Calculated properties

- LaYV2O6 [No. 31], applied [001]–[100] shear of +4.5%: GGA-PBEsol net magnetization 0.40 μB/atom
- Cu2AgF3 [No. 164]: GGA-PBEsol net magnetization 0.06 μB/atom